Simulation summary

ordered AlSb₀.₁₂₅As₀.₈₇₅ (F4̄3m), P on the Al site, ordered alloy, 16e Wyckoff site, mixed As3Sb1 coordination shell, average bond length 2.49 Å by r2SCAN -> d_min(P–As), q = 0 2.46 Å, magnitude of the P displacement from its lattice site for defect charge 0 0.09 Å
ordered Ga₀.₈₇₅Al₀.₁₂₅As (F4̄3m), P on the Al site, alloy with ordered site occupancies by HSE06 -> d_min(P–As), q = +2 2.38 Å, magnitude of the P displacement from its lattice site for defect charge +2 0.01 Å, d_min(P–As), q = 0 2.43 Å, magnitude of the P displacement from its lattice site for defect charge 0 0.18 Å